DFT results

When O diffusing interstitially in 3C-silicon carbide (space group No. 216) (path: the lowest for long-range travel, charge 0) is calculated with hybrid DFT (HSE06) (remark: depends on the cell's size; not checked against measurements), the ΔP_min, lowest principal value of the transition-state elastic dipole tensor less the orientational average of the ground-state one (P > 0 for expansion) is -10.1 eV, the second-largest eigenvalue of the migration dipole tensor P_sad − ⟨Pgs⟩, ground state averaged over its orientations, positive sign for dilation is 3.6 eV and the largest eigenvalue of ΔPij = Pij(saddle) − ⟨Pij(ground state)⟩ averaged over orientations (positive for lattice expansion) is 8.3 eV.
We ran hybrid DFT (HSE06) on Ni diffusing interstitially in hafnium dioxide (HfO2) (space group No. 29) (path: the lowest for long-range travel along one line, charge +2) (remark: the supercell may bias an open shell's anisotropy; not checked against measurements) and found that its ΔP_min, lowest principal value of the transition-state elastic dipole tensor less the orientational average of the ground-state one (P > 0 for expansion) is -12.3 eV, its second-largest eigenvalue of the migration dipole tensor P_sad − ⟨Pgs⟩, ground state averaged over its orientations, positive sign for dilation is -2.0 eV and its largest eigenvalue of ΔPij = Pij(saddle) − ⟨Pij(ground state)⟩ averaged over orientations (positive for lattice expansion) is 12.6 eV.
We ran DFT-PBEsol on He migration by the interstitial mechanism in α-Al2O3 (space group R-3c) (path: the lowest for long-range travel, charge 0) (remark: not checked against measurements) and found that its ΔP_min, lowest principal value of the transition-state elastic dipole tensor less the orientational average of the ground-state one (P > 0 for expansion) is -1.7 eV, its second-largest eigenvalue of the migration dipole tensor P_sad − ⟨Pgs⟩, ground state averaged over its orientations, positive sign for dilation is 4.8 eV and its largest eigenvalue of ΔPij = Pij(saddle) − ⟨Pij(ground state)⟩ averaged over orientations (positive for lattice expansion) is 9.5 eV.
We ran DFT (r2SCAN) on Pt migration by the vacancy mechanism in Nb (space group Im-3m) (path: the lowest for long-range travel, on Nb's site, paired with a vacancy of Nb) (remark: an unconfirmed saddle; the same calculation in PBEsol missed its lab check) and found that its ΔP_min, lowest principal value of the transition-state elastic dipole tensor less the orientational average of the ground-state one (P > 0 for expansion) is -4.3 eV, its second-largest eigenvalue of the migration dipole tensor P_sad − ⟨Pgs⟩, ground state averaged over its orientations, positive sign for dilation is 3.2 eV and its largest eigenvalue of ΔPij = Pij(saddle) − ⟨Pij(ground state)⟩ averaged over orientations (positive for lattice expansion) is 3.2 eV.
When Sb migration by the interstitial mechanism in wurtzite AlN (space group P63mc) (path: the lowest for long-range travel within one plane, charge -1) is calculated with DFT (r2SCAN) (remark: depends on the cell's size; a rival form or path lies close; not checked against measurements), the ΔP_min, lowest principal value of the transition-state elastic dipole tensor less the orientational average of the ground-state one (P > 0 for expansion) is -7.8 eV, the second-largest eigenvalue of the migration dipole tensor P_sad − ⟨Pgs⟩, ground state averaged over its orientations, positive sign for dilation is -7.7 eV and the largest eigenvalue of ΔPij = Pij(saddle) − ⟨Pij(ground state)⟩ averaged over orientations (positive for lattice expansion) is 21.8 eV.
We ran hybrid DFT (HSE06) on P migration by the interstitial mechanism in alpha-quartz SiO2 (space group P3221) (path: the lowest for long-range travel along one line, charge -1) (remark: a rival form or path lies close; not checked against measurements) and found that its ΔP_min, lowest principal value of the transition-state elastic dipole tensor less the orientational average of the ground-state one (P > 0 for expansion) is -9.4 eV, its second-largest eigenvalue of the migration dipole tensor P_sad − ⟨Pgs⟩, ground state averaged over its orientations, positive sign for dilation is -5.0 eV and its largest eigenvalue of ΔPij = Pij(saddle) − ⟨Pij(ground state)⟩ averaged over orientations (positive for lattice expansion) is 1.6 eV.
When H migration by the interstitial mechanism in diamond cubic Si (space group Fd-3m) (path: the lowest for long-range travel, charge -1) is calculated with hybrid DFT (HSE06) (remark: the same calculation in r2SCAN missed its lab check), the ΔP_min, lowest principal value of the transition-state elastic dipole tensor less the orientational average of the ground-state one (P > 0 for expansion) is -6.2 eV, the second-largest eigenvalue of the migration dipole tensor P_sad − ⟨Pgs⟩, ground state averaged over its orientations, positive sign for dilation is 2.5 eV and the largest eigenvalue of ΔPij = Pij(saddle) − ⟨Pij(ground state)⟩ averaged over orientations (positive for lattice expansion) is 2.5 eV.
When Rh diffusion via vacancies in fcc metallic rhodium (path: a nearest-neighbour hop) is calculated with DFT (r2SCAN) (remark: the same calculation in PBEsol missed its lab check), the ΔP_min, lowest principal value of the transition-state elastic dipole tensor less the orientational average of the ground-state one (P > 0 for expansion) is -0.4 eV, the second-largest eigenvalue of the migration dipole tensor P_sad − ⟨Pgs⟩, ground state averaged over its orientations, positive sign for dilation is 2.6 eV and the largest eigenvalue of ΔPij = Pij(saddle) − ⟨Pij(ground state)⟩ averaged over orientations (positive for lattice expansion) is 13.7 eV.
When Ag diffusing interstitially in diamond-cubic germanium (space group No. 227) (path: the lowest for long-range travel, charge +1) is calculated with hybrid DFT (HSE06) (remark: the same calculation in r2SCAN missed its lab check), the ΔP_min, lowest principal value of the transition-state elastic dipole tensor less the orientational average of the ground-state one (P > 0 for expansion) is -1.5 eV, the second-largest eigenvalue of the migration dipole tensor P_sad − ⟨Pgs⟩, ground state averaged over its orientations, positive sign for dilation is 3.0 eV and the largest eigenvalue of ΔPij = Pij(saddle) − ⟨Pij(ground state)⟩ averaged over orientations (positive for lattice expansion) is 3.0 eV.
We ran hybrid DFT (HSE06) on As diffusing interstitially in β-silicon nitride (path: the lowest for long-range travel along one line, charge -1) (remark: not checked against measurements) and found that its ΔP_min, lowest principal value of the transition-state elastic dipole tensor less the orientational average of the ground-state one (P > 0 for expansion) is -12.4 eV, its second-largest eigenvalue of the migration dipole tensor P_sad − ⟨Pgs⟩, ground state averaged over its orientations, positive sign for dilation is 0.9 eV and its largest eigenvalue of ΔPij = Pij(saddle) − ⟨Pij(ground state)⟩ averaged over orientations (positive for lattice expansion) is 3.9 eV.
We ran DFT-PBEsol on Pd diffusing interstitially in HZO (HfZrO4) (space group No. 7) (an ordered alloy, path: the lowest for long-range travel along one line, charge +2) (remark: a rival form or path lies close; not checked against measurements) and found that its ΔP_min, lowest principal value of the transition-state elastic dipole tensor less the orientational average of the ground-state one (P > 0 for expansion) is -9.8 eV, its second-largest eigenvalue of the migration dipole tensor P_sad − ⟨Pgs⟩, ground state averaged over its orientations, positive sign for dilation is 5.9 eV and its largest eigenvalue of ΔPij = Pij(saddle) − ⟨Pij(ground state)⟩ averaged over orientations (positive for lattice expansion) is 25.9 eV.
We ran hybrid DFT (HSE06) on Sn migration by the interstitial mechanism in hexagonal La2O3 (space group P-3m1) (path: the lowest for long-range travel within one plane, charge 0) (remark: not checked against measurements) and found that its ΔP_min, lowest principal value of the transition-state elastic dipole tensor less the orientational average of the ground-state one (P > 0 for expansion) is -10.1 eV, its second-largest eigenvalue of the migration dipole tensor P_sad − ⟨Pgs⟩, ground state averaged over its orientations, positive sign for dilation is -5.3 eV and its largest eigenvalue of ΔPij = Pij(saddle) − ⟨Pij(ground state)⟩ averaged over orientations (positive for lattice expansion) is 15.3 eV.
When B migration by the interstitial mechanism in Au (space group Fm-3m) (path: the lowest for long-range travel) is calculated with DFT (r2SCAN) (remark: the same calculation in PBEsol missed its lab check), the ΔP_min, lowest principal value of the transition-state elastic dipole tensor less the orientational average of the ground-state one (P > 0 for expansion) is -2.2 eV, the second-largest eigenvalue of the migration dipole tensor P_sad − ⟨Pgs⟩, ground state averaged over its orientations, positive sign for dilation is 5.6 eV and the largest eigenvalue of ΔPij = Pij(saddle) − ⟨Pij(ground state)⟩ averaged over orientations (positive for lattice expansion) is 5.6 eV.
When H diffusing interstitially in zircon-type ZrSiO4 (path: the lowest for long-range travel along one line, charge +1) is calculated with hybrid DFT (HSE06) (remark: not checked against measurements), the ΔP_min, lowest principal value of the transition-state elastic dipole tensor less the orientational average of the ground-state one (P > 0 for expansion) is -1.7 eV, the second-largest eigenvalue of the migration dipole tensor P_sad − ⟨Pgs⟩, ground state averaged over its orientations, positive sign for dilation is -0.6 eV and the largest eigenvalue of ΔPij = Pij(saddle) − ⟨Pij(ground state)⟩ averaged over orientations (positive for lattice expansion) is 2.1 eV.
We ran DFT-PBEsol on Fe diffusing interstitially in beta-gallia (path: the lowest for long-range travel along one line, charge +3) (remark: a rival form or path lies close; the supercell may bias an open shell's anisotropy; not checked against measurements) and found that its ΔP_min, lowest principal value of the transition-state elastic dipole tensor less the orientational average of the ground-state one (P > 0 for expansion) is -5.8 eV, its second-largest eigenvalue of the migration dipole tensor P_sad − ⟨Pgs⟩, ground state averaged over its orientations, positive sign for dilation is -1.4 eV and its largest eigenvalue of ΔPij = Pij(saddle) − ⟨Pij(ground state)⟩ averaged over orientations (positive for lattice expansion) is 2.9 eV.
We ran DFT (r2SCAN) on Ge diffusing interstitially in monoclinic zirconium oxide (space group No. 14) (path: the lowest for long-range travel within one plane, charge +4) (remark: a rival form or path lies close; not checked against measurements) and found that its ΔP_min, lowest principal value of the transition-state elastic dipole tensor less the orientational average of the ground-state one (P > 0 for expansion) is -16.2 eV, its second-largest eigenvalue of the migration dipole tensor P_sad − ⟨Pgs⟩, ground state averaged over its orientations, positive sign for dilation is 8.6 eV and its largest eigenvalue of ΔPij = Pij(saddle) − ⟨Pij(ground state)⟩ averaged over orientations (positive for lattice expansion) is 17.2 eV.
We ran DFT (r2SCAN) on Na diffusing interstitially in zincblende SiGe (an ordered alloy, path: the lowest for long-range travel, charge +1) (remark: not checked against measurements) and found that its ΔP_min, lowest principal value of the transition-state elastic dipole tensor less the orientational average of the ground-state one (P > 0 for expansion) is -4.7 eV, its second-largest eigenvalue of the migration dipole tensor P_sad − ⟨Pgs⟩, ground state averaged over its orientations, positive sign for dilation is 5.5 eV and its largest eigenvalue of ΔPij = Pij(saddle) − ⟨Pij(ground state)⟩ averaged over orientations (positive for lattice expansion) is 5.5 eV.
We ran DFT-PBEsol on Ag diffusing interstitially in wurtzite gallium(III) nitride (path: the lowest for long-range travel within one plane, charge +1) (remark: a rival form or path lies close; not checked against measurements) and found that its ΔP_min, lowest principal value of the transition-state elastic dipole tensor less the orientational average of the ground-state one (P > 0 for expansion) is -2.8 eV, its second-largest eigenvalue of the migration dipole tensor P_sad − ⟨Pgs⟩, ground state averaged over its orientations, positive sign for dilation is 1.0 eV and its largest eigenvalue of ΔPij = Pij(saddle) − ⟨Pij(ground state)⟩ averaged over orientations (positive for lattice expansion) is 2.6 eV.